Simulation summary

According to harmonic transition-state theory on optB88-vdW//rev-vdW-DF2, the reaction Ru(EtCp)(dmpd)* + O* → Ru(cyclo[C(CHCH3)CHCHCHCH])(dmpd)* + OH* on Ru(10-11) (dmpd: 2,4-dimethylpentadienyl) (remark: the same calculation in rev-vdW-DF2 missed its lab check on barriers) has a log10 of the forward rate constant in site⁻¹ s⁻¹ at 200 °C and unit coverages of -1.9, a log10 of the forward rate constant in site⁻¹ s⁻¹ at 300 °C and unit coverages of 0.8 and a log10 of the forward rate constant in site⁻¹ s⁻¹ at 400 °C and unit coverages of 2.7.